r2SCAN meta-GGA gives NbMg2N3 (I4/m) a static permittivity of 8.3.
r2SCAN+U, with HSE06's ε∞ gives Fe2TiO5 (ferric titanate) (C2/m) a static permittivity of 31.7.
r2SCAN+rVV10 predicts that tetragonal TlInSe2 (I4/mcm) has a static permittivity of 29.1.